Computed values

MgAg2MnO4 (P2/m, No. 10) was studied in DFT (PBEsol), where its shear modulus (Hill average) equals 48.99 GPa, its Young's modulus (Hill average) equals 132.1 GPa, its largest spin moment on one atom equals 2.531 μB, its Poisson's ratio (Hill average) equals 0.348, its longitudinal speed of sound in a polycrystal equals 5.735 km/s and its transverse speed of sound in a polycrystal equals 2.766 km/s.